Q: What does DFT (PBE) give for barium indium niobium oxide (Ba<sub>2</sub>InNbO<sub>6</sub>) in P4/mmm (+1% isotropic strain within the (001) plane) (remark: doubtful)?
A: The hole mass (harmonic mean over directions) is 0.648 m_e.

Task: estimate the r2SCAN meta-GGA result for buetschliite (C<sub>2</sub>CaK<sub>2</sub>O<sub>6</sub>) (-3% isotropic strain within the (0001) plane) (remark: doubtful).
Answer: hole mass (harmonic mean over directions) 2.083 m_e

Task: estimate the revTPSS result for strontium aluminum titanium oxide (SrAl<sub>2</sub>TiO<sub>6</sub>) in P4/mmm.
Answer: hole mass (harmonic mean over directions) 0.618 m_e

Task: estimate the DFT (PBEsol) result for InAl2F9 in P4/mmm (at 3 GPa).
Answer: hole mass (harmonic mean over directions) 2.752 m_e

Q: What does DFT (PBEsol) give for Ge4SSe2Te in Pm (+4.5% uniaxial strain along [001]) (remark: doubtful)?
A: The hole mass (harmonic mean over directions) is 0.782 m_e.

Task: estimate the DFT (PBEsol) result for elpasolite Cl<sub>6</sub>Cs<sub>2</sub>LaLi in Fm-3m (applied [001]–[110] shear of +0.75%) (remark: doubtful).
Answer: hole mass (harmonic mean over directions) 1.770 m_e

Task: estimate the r2SCAN meta-GGA result for scandium indium oxide (ScInO<sub>3</sub>) in R32 (+2% (0001) biaxial strain, out-of-plane dimension fixed).
Answer: hole mass (harmonic mean over directions) 1.531 m_e and mean in-plane stress, positive in tension 8.469 GPa

Q: What does GFN1-xTB (tight binding) give for 3R-MoSSe in R3m (+2% uniaxial strain along [11-20], other dimensions held)?
A: The hole mass (harmonic mean over directions) is 1.139 m_e, the energy relative to the unstrained cell is 3.148 meV/atom and the uniaxial stress, positive in tension is 2.624 GPa.

Task: estimate the WC result for a two-dimensional (2D) nanosheet of cadmium iodide (CdI<sub>2</sub>).
Answer: hole mass (harmonic mean over directions) 0.757 m_e

Q: What does DFT (PBEsol) give for BiAl3O6 in Cm?
A: The hole mass (harmonic mean over directions) is 1.770 m_e.

Q: What does optB86b-vdW give for InB7N8 in Cmm2 (at 4 GPa) (remark: doubtful)?
A: The hole mass (harmonic mean over directions) is 0.714 m_e.

Q: What does DFT (PBE) give for O<sub>6</sub>TeTl<sub>6</sub> in R-3 (+2.25% [1-100] uniaxial strain)?
A: The hole mass (harmonic mean over directions) is 0.969 m_e, the energy relative to the unstrained cell is 0.290 meV/atom and the uniaxial stress, positive in tension is 0.205 GPa.

Q: What does DFT (PBEsol) give for Sr2HfTiO6 in P4/mmm (remark: doubtful)?
A: The hole mass (harmonic mean over directions) is 1.305 m_e.

Task: estimate the DFT (PBE) result for cesium magnesium iodide (CsMgI<sub>3</sub>) in P6<sub>3</sub>/mmc (constrained to the CsMnI<sub>3</sub> lattice).
Answer: hole mass (harmonic mean over directions) 1.021 m_e

Q: What does MS2 give for SnSi4C5 in Imm2?
A: The hole mass (harmonic mean over directions) is 0.592 m_e.

Task: estimate the DFT (PBEsol) result for magnesium tin oxide (MgSnO<sub>3</sub>) in C2/m.
Answer: hole mass (harmonic mean over directions) 2.730 m_e